DFT results

tetragonal U<sub>4</sub>Ir<sub>4</sub>GaSn (space group P4/m) by DFT-PBEsol => formation energy -0.40 eV per atom